DFT results

trigonal SnGe2S3 (11-20) (P3m1), 3.8 Å thick | HSE06 | electron affinity: 3.59 eV
Sb4Se3Te3, Cl substituting for Te (site 3 of 3) in a sheet, 1 in 6 | TPSS (remark: doubtful) | work function: 4.36 eV
cubic iron (111) (Fm-3m), 3.9 Å thick | LDA (remark: doubtful: it includes the strain energy of another functional's geometry) | surface energy: 3.07 J/m² [observed: Fe (bcc, Im-3m): mean surface energy 2.1 J/m²]
In2Al3GaSe4S2, 2D sheet | PET-OMat-S (machine-learned potential) | energy of mixing from InGa2Se2S and InAl2Se2S as such sheets: -4.607 meV/atom
tetragonal bismuth oxychloride (P4/nmm), 2D sheet, 1L nanosheet | PBE+D4 | formation energy: -1.37 eV per atom
rutile-type calcium bromide (001), 11.0 Å thick | PBEsol+D3 | electron affinity: 2.11 eV
rhombohedral SrCdF4 (R-3m) | PET-MAD-S 1.6 (machine-learned potential) | elastic constant C44: 38.81 GPa | Poisson's ratio (Hill average): 0.348 | longitudinal speed of sound in a polycrystal: 5.005 km/s | transverse speed of sound in a polycrystal: 2.419 km/s | elastic Debye temperature: 332.0 K
monoclinic Hf2ZrS6 (C2/m), 2D sheet, 2L | PBE+rVV10L | electron affinity: 5.30 eV